When AlAs (F-43m) with C on 1.56% of the Al sites (3.4×10²⁰ cm⁻³) (periodic array of neutral dopants, at the undoped r2SCAN lattice, no spin-orbit coupling) is calculated with LAK on r2SCAN geometries (remark: not checked against measurements), the net magnetic moment per dopant is 0.93 μB, the C local moment is 0.12 μB and the magnetic moment on the neighbours of C is 0.18 μB. When In-doped 3C-SiC (F-43m) with 6.25% of the C sites substituted (3.0×10²¹ cm⁻³) (periodic array of neutral dopants, at the undoped r2SCAN lattice, no spin-orbit coupling) is calculated with TASK on r2SCAN geometries (remark: not checked against measurements), the net magnetic moment per dopant is 0.54 μB, the In local moment is 0.15 μB and the magnetic moment on the neighbours of In is 0.09 μB.